DFT results

Ge3C in P-4m2 by vdW-DF → E_f 0.6 eV atom⁻¹
cubic Re2CoSi in F-43m, #216 by WC (remark: doubtful: it includes the strain energy of another functional's geometry) → E_f 0.0 eV atom⁻¹
trigonal Mn2ZnHgSb4 in P-3m1, #164 by MACE-MPA-0 (machine-learned potential) (remark: not the ground state) → E_f 0.0 eV atom⁻¹
Nb2O5 in Pbam by SCAN (remark: doubtful: it includes the strain energy of another functional's geometry) → E_f -2.9 eV atom⁻¹ [observed: Nb2O5 (phase not stated): formation enthalpy = -1905.8 kJ/mol]
hexagonal Y2Ni12P7 in P-6, #174 by PBE → E_f -0.8 eV atom⁻¹
YSc2GaN4 in I4/mmm by PET-OMAD-S (machine-learned potential) → E_f -1.5 eV atom⁻¹
tetragonal As4PI in P4mm, #99 by MACE-MPA-0 (machine-learned potential) (remark: doubtful: it includes the strain energy of another functional's geometry) → E_f 0.3 eV atom⁻¹
cubic TiNbCu4 in F-43m, #216 by LDA → E_f 0.1 eV atom⁻¹
rhombohedral TiNbC in R3m, #160 by MACE-MPA-0 (machine-learned potential) → E_f -0.6 eV atom⁻¹
rhombohedral SnGa7 in R3, #146 by r2SCAN → E_f 0.1 eV atom⁻¹
rhombohedral LaPb2TaO6 in R-3, #148, R-3-ordered, unlike-pair fraction 64% by MACE-MPA-0 (machine-learned potential) → E_f -2.4 eV atom⁻¹
orthorhombic LuZnSn in Ima2, #46 by r2SCAN (remark: doubtful: it includes the strain energy of another functional's geometry) → E_f -0.4 eV atom⁻¹